[PBEsol on HSE06 geometries] 3C-carborundum, B_Si center, 3C polytype, charge 0, spin 1/2, about C3v symmetry, nucleus: Si with 4 C at 1.88 to 1.91 Å, 4.9 Å from the atom with the most spin, mean of 3 alike (remark: the isotropic part lacks core polarization): Fermi-contact hyperfine coupling a for silicon-29 = -3.91 MHz, anisotropic ²⁹Si hyperfine constant b (A∥ = a + 2b) = -2.34 MHz
[PBEsol on HSE06 geometries] Si (elemental silicon), (Crᵢ + C_Si) complex, charge 0, spin 2, about Cs symmetry, nucleus: Si with 4 Si at 2.36 Å, 3.3 Å from the atom with the most spin (remark: the isotropic part lacks core polarization): Fermi-contact hyperfine coupling a for silicon-29 = -7.64 MHz, anisotropic ²⁹Si hyperfine constant b (A∥ = a + 2b) = 0.33 MHz
[r²SCAN on HSE06 geometries] alpha-quartz silicon(IV) oxide [P3₂21], V_Si center, charge -1, spin 1/2, about C1 symmetry, nucleus: Si with 4 O at 1.61 to 1.64 Å, 1.64 Å from the atom with the most spin (remark: this charge is never the stable one; the isotropic part lacks core polarization): Fermi-contact hyperfine coupling a for silicon-29 = 39.4 MHz, anisotropic ²⁹Si hyperfine constant b (A∥ = a + 2b) = -1.01 MHz
[HSE] beta-Si3N4 [P63/m], B on Si's site next to C on Si's site, charge 0, spin 1/2, about C1 symmetry, nucleus: Si with 4 N at 1.72 to 1.73 Å, 1.72 Å from the atom with the most spin, the higher in isotropic coupling's size of 2 such (remark: the isotropic part lacks core polarization): Fermi-contact hyperfine coupling a for silicon-29 = 32.3 MHz, anisotropic ²⁹Si hyperfine constant b (A∥ = a + 2b) = 0.57 MHz
[DD-PBE0 on HSE06 geometries] sinoite (disilicon dinitride oxide), (V_Si + V_O) complex, charge 0, spin 1, about C1 symmetry, nucleus: Si with 1 O at 1.63 Å and 3 N at 1.69 to 1.74 Å, 1.69 Å from the atom with the most spin, the lower in isotropic coupling's size of 2 such (remark: the ground state is unsure; the isotropic part lacks core polarization): Fermi-contact hyperfine coupling a for silicon-29 = 16.2 MHz, anisotropic ²⁹Si hyperfine constant b (A∥ = a + 2b) = -1.32 MHz